conversion of adsorbed AlI₂ and adsorbed CoCl₂ into adsorbed AlClI₂ and adsorbed CoCl on Al/Co-terminated CoAl(110) by RPBE//rev-vdW-DF2 (remark: this method puts whole depositions too far uphill; a bond is so stretched that an adsorbate may be little more than its pieces; an adsorbate has partly split; the program warned about an electronic state) → energy change of the surface reaction, each species adsorbed on its own -0.92 eV
Pd_S defect in a free-standing 1T-SnS₂ monolayer by rev-vdW-DF2 (remark: a further charge may be stable) → equilibrium charge state at midgap 0.00 e
amorphous InGaZnO₄ cooled from the melt at 270 K/ps, Ga atom (bonded to 4 O; 3.60 Å from the defect) at an O vacancy holding one H (charge -1; as H on metal; the missing O was bonded to 2 In and 2 Ga; nearest metals Ga at 1.8 Å, Ga at 2.3 Å, In at 2.5 Å, Zn at 3.4 Å and In at 3.5 Å) by LAK on r²SCAN geometries (remark: such values missed their lab check; a learned potential made the glass; the structure isn't a minimum in HSE06; it may ionize in a larger cell; metals trap two of the electrons, and in HSE06 such forms are almost never as stable as charge +1; includes a lasting rearrangement of the glass) → ⁷¹Ga NMR quadrupolar coupling parameter C_Q 12.8 MHz
Si2ON2 (Cmc21), Pd on Si's site by r²SCAN with HSE06 band edges (remark: a charge may not be stable; a further charge may be stable; the carriers may be the host's own) → highest stable charge state 2 e
HfNiP (Pnma), r2SCAN structure, axes b < a < c by DFT-PBEsol → ballistic conductance per unit area across the (001) plane 0.344 ×10¹⁵ S/m², ballistic conductance per unit area across the (100) plane 0.437 ×10¹⁵ S/m², ballistic conductance per unit area across the (010) plane 0.292 ×10¹⁵ S/m², ballistic conductance per unit area across the (110) plane 0.334 ×10¹⁵ S/m², ballistic conductance per unit area across the (101) plane 0.412 ×10¹⁵ S/m², ballistic conductance per unit area across the (011) plane 0.309 ×10¹⁵ S/m²
RuO₄ adsorbed on the hydroxylated monoclinic HfO₂ (1̄11) surface (2.3 terminal OH/nm² and 2.3 bridging OH/nm²), intact molecule, surface coverage 0.76 nm^-2 by r²SCAN+rVV10 → substrate deformation energy E_def,sub 1.01 eV, E_def(adsorbate) 1.99 eV, interaction energy between the distorted adsorbate and distorted surface -4.52 eV, non-local dispersion part of the adsorption energy -0.46 eV, change in zero-point energy upon adsorption 0.05 eV, highest harmonic vibrational frequency of the adsorbate 948 1/cm
alpha-quartz germanium(IV) oxide, vacancy–vacancy defect pair (v_O–v_O), charge +1, spin 1/2, about C1 symmetry, nucleus: O with 2 Ge at 1.73 to 1.76 Å, 3.88 Å from the atom with the most spin by r²SCAN on HSE06 geometries (remark: this charge is never the stable one; in a test radical the isotropic part was over 25% off the all-electron value) → isotropic ¹⁷O hyperfine constant A_iso -19.2 MHz, ¹⁷O axial hyperfine parameter b with A∥ = a + 2b -8.16 MHz
reaction Al(iPr-amd)* → Al* + iPr-amd* on Al/Ni-terminated NiAl(110), iPr-amd: N,N'-diisopropylacetamidinate by rev-vdW-DF2 (remark: this method missed its lab check) → intrinsic activation energy of the surface step, from the adsorbed reactant 2.07 eV